Computed values

With r²SCAN ΔSCF on r²SCAN+rVV10 geometries, we obtain for a C atom (bonded to H and 3 F) of intact adsorbed CHF3 on hydroxylated monoclinic ZrO2(-111) surface (4.5 bridging OH/nm²) (coverage 0.75 per nm²) (remark: its lab check passed, but had no case like this; less sure, as electrons probably drifted into a level that the hole pulls down) a C 1s core ionization energy (relative to the vacuum level of the surface with no adsorbate, calibrated using one experimental peak) of 297.59 eV. Calculations on a C atom (in CH3; bonded to 3 H, and to Si of the surface) of reacted GaMe3 (split into C2H6Ga (on Si) and CH3 (on Si)) on clean Si(111)(2×2), adatom–rest-atom model (coverage 0.65 per nm²) with HSE06 ΔSCF on r²SCAN+rVV10 geometries (remark: not checked against measurements; the real surface's full reconstruction is left out; other products may be lower) yield a C 1s CLS (ref.: C bonded to 3 H and Ga in GaMe3 gas) of -0.73 eV. With r²SCAN+rVV10, we obtain for the polar Pca2₁ phase of Hf0.5Zr0.5O2 with 3.12 cat.% Ba and compensating vacancies on 1.56% of O sites (clamped to the polar phase's (001) plane at +3% biaxial strain, in its own lowest orientation, one quasi-random Zr16Hf15BaO63 cell) an average AIM (Bader) charge of Ba of 1.54 e, an average AIM (Bader) charge of Hf of 2.73 e, an average AIM (Bader) charge of Zr of 2.69 e and an average AIM (Bader) charge of O of -1.36 e. Calculations on Cl trapped at a vacancy of Si in RhSi (space group Pnma) (Cl next to 6 Rh and 2 Si) with DFT-r2SCAN (remark: not checked against measurements) yield a ZPE-uncorrected E_bind(Cl_i–vacancy) with attraction taken as positive of 5.10 eV and an Eb of interstitial Cl to the vacancy (with ZPE, Eb > 0 for attraction) of 5.10 eV.